First-principles data

According to RPBE + dilute-defect thermodynamics with r2SCAN vibrations, interstitial Al (Al_i) in cubic Al [Fm-3m] (near-⟨100⟩ Al-Al split interstitial on the Al site) (remark: not checked against measurements) has a log10 of the equilibrium concentration per lattice site at 400 °C of -14.9.

At the r2SCAN + dilute-defect thermodynamics with r2SCAN vibrations level, Ti on Si's site in TiSi2 [Cmcm] (site of multiplicity 4 and symmetry m2m, lowest such form found) (remark: not checked against measurements) shows a log10 of the equilibrium concentration per lattice site at 400 °C (stoichiometric crystal) of -16.1, a log10 of the equilibrium concentration per lattice site at 400 °C (0.2 at.% excess Si) of -22.6 and a log10 of the equilibrium concentration per lattice site at 400 °C (0.2 at.% excess Ti) of -3.5.

At the RPBE + dilute-defect thermodynamics with r2SCAN vibrations level, interstitial Al (Al_i) in cubic Al2Ca [Fd-3m] ((Al-Al)_Al split interstitial, lowest-energy form found) (remark: not checked against measurements) shows a log10 of the equilibrium concentration per lattice site at 400 °C (stoichiometric crystal) of -18.2, a log10 of the equilibrium concentration per lattice site at 400 °C (0.2 at.% excess Al) of -16.3 and a log10 of the equilibrium concentration per lattice site at 400 °C (0.2 at.% excess Ca) of -20.6.

According to PBEsol + dilute-defect thermodynamics with r2SCAN vibrations, a Ti antisite on the Si site (Ti_Si) in hexagonal Ti5Si3 [P6_3/mcm] (remark: not checked against measurements) has a log10 of the equilibrium concentration per lattice site at 400 °C (stoichiometric crystal) of -10.7, a log10 of the equilibrium concentration per lattice site at 400 °C (0.2 at.% excess Si) of -23.6 and a log10 of the equilibrium concentration per lattice site at 400 °C (0.2 at.% excess Ti) of -2.7.

At the PBEsol + dilute-defect thermodynamics with r2SCAN vibrations level, a Si antisite on the Ru site (Si_Ru) in cubic RuSi [Pm-3m] (remark: not checked against measurements) shows a log10 of the equilibrium concentration per lattice site at 400 °C (stoichiometric crystal) of -19.8, a log10 of the equilibrium concentration per lattice site at 400 °C (0.2 at.% excess Ru) of -26.3 and a log10 of the equilibrium concentration per lattice site at 400 °C (0.2 at.% excess Si) of -13.3.

According to RPBE + dilute-defect thermodynamics with r2SCAN vibrations, Si on Ni's site in Ni2Si [Pnma] (site of multiplicity 4 and symmetry .m., lowest such form found) (remark: not checked against measurements) has a log10 of the equilibrium concentration per lattice site at 400 °C (stoichiometric crystal) of -15.5, a log10 of the equilibrium concentration per lattice site at 400 °C (0.2 at.% excess Ni) of -19.4 and a log10 of the equilibrium concentration per lattice site at 400 °C (0.2 at.% excess Si) of -3.9.

At the PBEsol + dilute-defect thermodynamics with r2SCAN vibrations level, Cu on Al's site in CuAl [C2/m] (site of multiplicity 2 and symmetry 2/m, cell with β = 125°) (remark: not checked against measurements) shows a log10 of the equilibrium concentration per lattice site at 400 °C (stoichiometric crystal) of -3.7, a log10 of the equilibrium concentration per lattice site at 400 °C (0.2 at.% excess Al) of -4.9 and a log10 of the equilibrium concentration per lattice site at 400 °C (0.2 at.% excess Cu) of -2.7.

At the RPBE + dilute-defect thermodynamics with r2SCAN vibrations level, Si on Zr's site in ZrSi [Cmcm] (remark: not checked against measurements) shows a log10 of the equilibrium concentration per lattice site at 400 °C (stoichiometric crystal) of -19.5, a log10 of the equilibrium concentration per lattice site at 400 °C (0.2 at.% excess Si) of -2.7 and a log10 of the equilibrium concentration per lattice site at 400 °C (0.2 at.% excess Zr) of -45.1.

At the RPBE + dilute-defect thermodynamics with r2SCAN vibrations level, a vacancy on the Mo sublattice (V_Mo) in rhombohedral Al5Mo [R-3c] (remark: the same calculation in r2SCAN missed its lab check on diffusion in compounds) shows a log10 of the equilibrium concentration per lattice site at 400 °C (stoichiometric crystal) of -7.7, a log10 of the equilibrium concentration per lattice site at 400 °C (0.2 at.% excess Al) of -4.8 and a log10 of the equilibrium concentration per lattice site at 400 °C (0.2 at.% excess Mo) of -17.6.

According to PBEsol + dilute-defect thermodynamics with r2SCAN vibrations, interstitial Al (Al_i) in tetragonal Re2Al [I4/mmm] (interstitial void site, not a split interstitial, lowest-energy configuration found) (remark: not checked against measurements) has a log10 of the equilibrium concentration per lattice site at 400 °C (stoichiometric crystal) of -52.6, a log10 of the equilibrium concentration per lattice site at 400 °C (0.2 at.% excess Al) of -47.7 and a log10 of the equilibrium concentration per lattice site at 400 °C (0.2 at.% excess Re) of -57.6.

At the RPBE + dilute-defect thermodynamics with r2SCAN vibrations level, a vacancy on the Al sublattice (V_Al) in trigonal Cu2Al3 [P-3m1] (site symmetry -3m., multiplicity 1) (remark: the same calculation in r2SCAN missed its lab check on diffusion in compounds) shows a log10 of the equilibrium concentration per lattice site at 400 °C (stoichiometric crystal) of -3.5, a log10 of the equilibrium concentration per lattice site at 400 °C (0.2 at.% excess Al) of -3.5 and a log10 of the equilibrium concentration per lattice site at 400 °C (0.2 at.% excess Cu) of -3.5.

At the RPBE + dilute-defect thermodynamics with r2SCAN vibrations level, an Al antisite on the Zr site (Al_Zr) in cubic Al3Zr [Pm-3m] (remark: not checked against measurements) shows a log10 of the equilibrium concentration per lattice site at 400 °C (stoichiometric crystal) of -10.0, a log10 of the equilibrium concentration per lattice site at 400 °C (0.2 at.% excess Al) of -7.1 and a log10 of the equilibrium concentration per lattice site at 400 °C (0.2 at.% excess Zr) of -12.6.